Calculated properties

Crystal & Space group & Functional & Remark & ΔHf [eV/atom] \\
\hline
MnGe₂F₆ & #2 & r²SCAN+rVV10 & doubtful: it includes the strain energy of another functional's geometry & -2.46 \\
Mn₅Ge & #189 & DFT (r2SCAN) & - & 0.39 \\
MgLa₂MoO₆ & #148 & DFT (r2SCAN) & - & -3.16 \\
Os₃Al & #225 & PET-OMat-S (machine-learned potential) & - & 0.22 \\
Sc₄Sb₂PS & #123 & DFT (r2SCAN) & - & -1.43 \\
Ti₆AgSe₈ & #148 & DFT-PBEsol & - & -0.98 \\
GdPtPO & #129 & DFT-PBEsol & - & -1.93 \\
WTaRe2Te8 & Imm2 & DFT (LDA) & doubtful: it includes the strain energy of another functional's geometry & 0.09 \\
Ti₄MoIr₃ & #139 & vdW-DF-cx & - & -0.83 \\
MoAu2 & Cmcm & revTPSS & doubtful: it includes the strain energy of another functional's geometry & 0.27 \\
Hf₃Au₅ & #123 & DFT-PBEsol & - & -0.59 \\
CdHgZnS₃ & #156 & MACE-MPA-0 (machine-learned potential) & - & -0.50 \\